Simulation summary

a 4-layer stack of InSe in AbbA BccB AbbA BccB stacking (sites labeled bottom to top, uppercase for anions, external vertical electric field D/ε0, upward taken as positive, frozen geometry) was studied in rev-vdW-DF2 (remark: not checked against measurements), where its α⊥/(ε_0A) (electronic polarizability normalized by area A, slope of potential step vs. field) equals 30.06 Å.